First-principles data

## ZrO2, C migration by the interstitial mechanism, monoclinic, charge +4
HSE results
remark: this method missed its lab check
diffusion barrier along [0 0 1]: 0.86 eV

## corundum Al2O3, Mo_i diffusion, +2 charge state, unpaired electrons: 2
r²SCAN results
remark: 1 of the search's elastic bands or relaxations gave no result, which could hide a lower path; this method missed its lab check
diffusion barrier along [0 0 1]: 3.48 eV

## ZnS in F-43m, Be migration by the vacancy mechanism, zinc-blende, on Zn's site, paired with a vacancy of Zn, charge -2
HSE results
3D migration barrier: 1.74 eV
highest transition state energy for dopant hopping: 1.74 eV

## diamond-cubic Si, Ca_i diffusion, +2 charge state
CCSD(T) embedded in RPA+ results
3D migration barrier: 1.69 eV